Calculated properties

## [TiCl2(OH)3(H2O)]²⁻ dissolved in water, distorted octahedral, doublet
B3LYP-D4/C-PCM with no outer waters results
shortest bond length from Ti to Cl: 2.645 Å
longest bond length from Ti to Cl: 2.700 Å
shortest bond length from Ti to hydroxide: 1.906 Å
longest bond length from Ti to hydroxide: 1.976 Å
bond length from Ti to water: 2.419 Å

## [TiCl4(H2O)2]- in aqueous media, octahedral, doublet
B3LYP-D4/C-PCM with no outer waters results
shortest bond length from Ti to Cl: 2.361 Å
longest bond length from Ti to Cl: 2.440 Å
shortest bond length from Ti to water: 2.175 Å
longest bond length from Ti to water: 2.199 Å